First-principles data

Q: What does r2SCAN meta-GGA give for Sn4CuIr (P4/mmm, #123)?
A: The phonon-limited resistivity at 300 K is 17.9 μΩ cm.